Computed values

At the HSE level, tetragonal intermetallic ZrIr2Pd in P4/mmm, #123 shows an enthalpy of formation of -0.81 eV/atom. At the r²SCAN level, trigonal scandium copper aluminum oxide (ScCu2AlO4) in P-3m1, #164 shows an enthalpy of formation of -2.37 eV/atom. According to r2SCAN+rVV10, cubic intermetallic NbMo2 in Fd-3m, #227 has an enthalpy of formation of 0.10 eV/atom. At the PET-OMat-S (machine-learned potential) level, monoclinic cadmium mercury zinc selenide (CdHgZnSe3) in Cm, #8 shows an enthalpy of formation of -0.50 eV/atom. According to RPA@r2SCAN, cubic intermetallic MgCuIn in F-43m, #216 has an enthalpy of formation of -0.06 eV/atom. At the HSE level, LaAlSn in P-6m2 shows an enthalpy of formation of -0.72 eV/atom. According to GGA-PBEsol, NbIrLi in P-62m has an enthalpy of formation of -0.19 eV/atom. According to HSE, rhombohedral Na3WO3F3 in R3, #146 has an enthalpy of formation of -2.57 eV/atom. According to PET-OMAD-S (machine-learned potential), orthorhombic intermetallic Sr2Cu2Ga in Immm, #71 has an enthalpy of formation of -0.18 eV/atom. At the vdW-DF2 level, tetragonal ordered Ta4Al0.5Ga0.5Ge in P422, #89 shows an enthalpy of formation of -0.10 eV/atom. At the r²SCAN level, orthorhombic potassium bismuth selenide (K3BiSe4) in Cmmm, #65 shows an enthalpy of formation of -0.79 eV/atom. According to GGA-PBEsol, rhombohedral Ga3Al4P3As4 in R3m, #160 has an enthalpy of formation of -0.43 eV/atom.